tetragonal Pd4S(001) on a bcc Ta(100) substrate was studied in r2SCAN+rVV10, where its ideal work of separation equals 5.78 J/m^2, its minimum interfacial distance equals 2.60 angstrom and its ΔΦ (Pd4S relative to Ta) equals 0.87 eV. Within HSE06, C49-TiSi2(131)/Si(111) interface with Co substituted for Ti (sheet concentration of 1.3×10¹⁴ atoms/cm²) (remark: another sort of site lies lower; a nearly equal site gives another shift; an idealized interface; the same calculation in r2SCAN failed its lab check) is found to have a substitutional site energy on the Ti site in the first atomic layer of C49-TiSi2, relative to the main interface site of 0.00 eV, an E(interstitial at interface) − E(main interface site) of -0.62 eV and an energy cost of moving the impurity from the main interface site to a substitutional Ti site in the bulk of C49-TiSi2 of 1.45 eV.